Calculations on Tl2LiFeF6 (P-3m1) with SevenNet-0 (machine-learned potential) yield an elastic constant C<sub>44</sub> of 1.12 GPa.